Computed values

Calculations on VF₄ (vanadium tetrafluoride) in C2/m with r2SCAN+U+rVV10 yield an effective density of states at the valence band edge at 300 K of 2.2e+21 per cm³, a ΔE to next VB (same spin) of 1.88 eV and a depth of the opposite-spin valence-band top below the VBM of 2.03 eV.

With r²SCAN, we obtain for Cs2KPdF6 in I4/mmm an atomic volume of 19.1 Å³/atom.

Calculations on Co4RhPd in F-43m with r²SCAN yield a magnetization M of 1.51 μ_B/atom.

Calculations on Sr2Cu4Ge3Sb in P-4m2 with r²SCAN yield a 3d-projected electron count per Cu site in the occupied bands of 9.7, a normalized first moment of the occupied Cu 3d projected density of states about E_F of -3.27 eV, a 4s-projected electron count per Ge site in the occupied bands of 1.7, a normalized first moment of the occupied Ge 4s projected density of states about E_F of -8.40 eV, a 4p-projected electron count per Ge site in the occupied bands of 3.5 and a normalized first moment of the occupied Ge 4p projected density of states about E_F of -2.73 eV.

Calculations on CuRaAs in P6₃/mmc with r2SCAN+rVV10 yield a N(E_F) with SOC of 0.06 per eV per atom.

Calculations on Cr₅AlSe₈ in F-43m with r²SCAN yield a 3p-projected electron count per Al site in the occupied bands of 1.6, a 3d-projected electron count per Cr site in the occupied bands of 4.7, a band center ε_3d − E_VBM of occupied Cr states of -2.32 eV, a 4p-projected electron count per Se site in the occupied bands of 4.7 and a band center ε_4p − E_VBM of occupied Se states of -3.46 eV.

With r²SCAN, we obtain for InRhCa₂Sr in P4/mmm an electric field gradient V_zz at In of -27.9 ×10²¹ V/m², an electric field gradient asymmetry η at the indium nucleus of 0.00, an absolute value of the nuclear quadrupole coupling constant of indium of 521 MHz and a highest zero-field quadrupole resonance frequency of the In nuclei of 86.9 MHz.

With r²SCAN, we obtain for recoil-free γ-ray resonance absorption by antimony-121 in Pb₆Sb₂O₁₃ in Imm2 a Sb isomer shift relative to InSb of 8.05 mm/s, a nuclear quadrupole coupling constant of antimony of -3.02 mm/s, an electric field gradient V_zz at Sb of 6.88 ×10²¹ V/m² and an electric field gradient asymmetry η at the antimony nucleus of 0.29.

With r²SCAN, we obtain for NiMgCa in Pnma an electric field gradient V_zz at Ca of 1.30 ×10²¹ V/m², an electric field gradient asymmetry η at the calcium nucleus of 0.09, an absolute value of the nuclear quadrupole coupling constant of calcium of 1.29 MHz, a highest zero-field quadrupole resonance frequency of the Ca nuclei of 0.275 MHz, an electric field gradient V_zz at Mg of -0.41 ×10²¹ V/m² and an electric field gradient asymmetry η at the magnesium nucleus of 0.25.

With r²SCAN, we obtain for AuInS2 in R-3m a mean Bader charge on gold atoms of 0.18 e, a mean Bader charge on indium atoms of 1.45 e and a mean Bader charge on sulfur atoms of -0.81 e.

Calculations on In₃Rh₄Ta in P4/mmm with r²SCAN yield an electric field gradient V_zz at Ta of 7.16 ×10²¹ V/m², an electric field gradient asymmetry η at the tantalum nucleus of 0.00, an absolute value of the nuclear quadrupole coupling constant of tantalum of 549 MHz and a highest zero-field quadrupole resonance frequency of the Ta nuclei of 118 MHz.

With r²SCAN, we obtain for Sr₇Ge₃ in P6₃mc an atomic volume of 38.4 Å³/atom.

With r²SCAN, we obtain for Al₄RuSr in Pmma a 4d-projected local density of states at the Fermi level per eV per strontium atom of 0.38, a 4d-projected local density of states at the Fermi level per eV per ruthenium atom of 0.68 and a 3p-projected local density of states at the Fermi level per eV per aluminum atom of 0.38.

Calculations on Ca2Au2In in Immm with r²SCAN yield an average Bader volume of Ca of 14.7 Å3, an average Bader volume of Au of 31.9 Å3 and an average Bader volume of In of 30.0 Å3.

With r²SCAN, we obtain for Ir₁₉La₅P₁₂ in P-62m a resistivity–mean free path product along the worst axis of 141 ×10⁻¹⁶ Ω m².

Calculations on Zr4In3 in P6/mmm with r²SCAN yield a Drude plasma energy ħΩ_p of 3.79 eV, a square root of the mean-square Fermi velocity of 5.91 ×10⁵ m/s, an interconnect figure of merit ρλ of 21.6 ×10⁻¹⁶ Ω m², a smallest principal plasma frequency of 2.99 eV, a highest plasma frequency ω_p in any direction of 5.02 eV and a figure of merit ρλ along the optimal transport axis of 13.4 ×10⁻¹⁶ Ω m².

With r²SCAN, we obtain for Ni₄FeLa in P-6m2 a CIELAB lightness of 83, an a* coordinate in CIELAB color space of 1, a CIELAB b* of 3 and a CIELAB chroma of 3.

Calculations on Os₂ZnO₆ in P4₂/mnm with HSE yield a computed direct band gap of 1.48 eV.

Calculations on In₉Ni₄Sm₁₁ in Cmmm with r²SCAN yield a Sm–Ni nearest-neighbor distance of 2.78 Å, a Ni–In nearest-neighbor distance of 2.96 Å and a Sm–In nearest-neighbor distance of 3.19 Å.

Calculations on VOF₃ (vanadium(V) oxyfluoride) in Pm with r2SCAN+rVV10 yield an in-plane m_e* of 7.1 mₑ, a m_e* (DOS) of 15 mₑ, a conduction-band effective DOS at 300 K of 1.5e+21 per cm³, an energy separation to the next conduction band of 0.07 eV, a hole mass of 4.4 mₑ and an effective mass of holes within the layers of 3.9 mₑ.

With r²SCAN, we obtain for AlPtMn₂ in I-4m2 an optical dielectric constant (real part, 633 nm) of 7.1 and an ε″(633 nm) of 26.

Calculations on ThH₂Cl₂ in R-3m with r2SCAN+rVV10 yield a valence-band hole effective mass within the ab plane of 0.85 mₑ and a hole effective mass along the c axis of 8.7 mₑ.

Calculations on Fe2GaAl in P4/mmm with r²SCAN yield an elastic stiffness C11 of 214 GPa, an elastic stiffness C12 of 148 GPa, an elastic stiffness C13 of 79.6 GPa, an elastic stiffness C33 of 236 GPa, an elastic stiffness C44 of 85.8 GPa and an elastic stiffness C66 of 165 GPa.

With r²SCAN, we obtain for YHfNi in P4/nmm a N(E_F) with SOC of 0.96 per eV per atom and a cohesive energy including spin-orbit coupling of 5.21 eV atom⁻¹.

With r²SCAN, we obtain for Ga₃Pt₄PdLa₂ in P-4m2 a 5d-projected electron count per La site in the occupied bands of 2.0, a normalized first moment of the occupied La 5d projected density of states about E_F of -2.97 eV, a 4f-projected electron count per La site in the occupied bands of 0.2, a normalized first moment of the occupied La 4f projected density of states about E_F of -2.24 eV, a 4d-projected electron count per Pd site in the occupied bands of 9.3 and a normalized first moment of the occupied Pd 4d projected density of states about E_F of -2.82 eV.

Calculations on Ru₆MnV₅ in Cmmm with r²SCAN yield a DOS(E_F) of 0.80 per eV per atom.

With r²SCAN, we obtain for GaPbTeO₆ in P-31c a 6s-projected local density of states at the Fermi level per eV per lead atom of 0.69, a 6p-projected local density of states at the Fermi level per eV per lead atom of 0.016, a 4s-projected local density of states at the Fermi level per eV per gallium atom of 0.006, a 4p-projected local density of states at the Fermi level per eV per gallium atom of 0.022, a 5s-projected local density of states at the Fermi level per eV per tellurium atom of 0.010 and a 5p-projected local density of states at the Fermi level per eV per tellurium atom of 0.024.

With r²SCAN, we obtain for Ta₂YCs₃O₈ in P-3m1 a Ta–O nearest-neighbor distance of 1.80 Å, an Y–O nearest-neighbor distance of 2.28 Å and a Cs–O nearest-neighbor distance of 2.83 Å.

Calculations on Sn₃CuPt₄Ba₂ in P-4m2 with r²SCAN yield a Drude plasma energy ħΩ_p of 4.32 eV, a square root of the mean-square Fermi velocity of 5.81 ×10⁵ m/s, an interconnect figure of merit ρλ of 15.6 ×10⁻¹⁶ Ω m², a smallest principal plasma frequency of 3.04 eV, a highest plasma frequency ω_p in any direction of 4.83 eV and a figure of merit ρλ along the optimal transport axis of 12.4 ×10⁻¹⁶ Ω m².

With r²SCAN, we obtain for Ir₃PaK₂O₁₂ in C2 a magnetization M of 0.00 μ_B/atom.

Calculations on BaNb₂O₁₁P₂ in R-3c with r²SCAN yield an elastic stiffness C11 of 110 GPa, an elastic stiffness C12 of -8.5 GPa, an elastic stiffness C13 of 30.4 GPa, an elastic stiffness C33 of 97.4 GPa, an elastic stiffness C44 of 47.7 GPa and an elastic stiffness C14 of -11.0 GPa.

Calculations on Ga₂Si₂O₇ in C2/m with r²SCAN yield a computed direct band gap of 4.56 eV.